When O vacancy with added F near the amorphous SiO2/amorphous InGaZnO4 interface (within non-crystalline SiO2, 0.3 Å from interface no. 1) is calculated with r2SCAN (remark: one site in one model; a nearby site is lower; a lower state of another sort isn't counted; not checked against measurements), the binding energy (positive if bound) relative to interstitial F 3.8 Å into the amorphous SiO2 (Fermi level at mid-gap of amorphous InGaZnO4) is 3.38 eV and the binding energy (positive if bound) relative to interstitial F 3.8 Å into the amorphous SiO2 (Fermi level at the CBM of amorphous InGaZnO4) is 3.38 eV.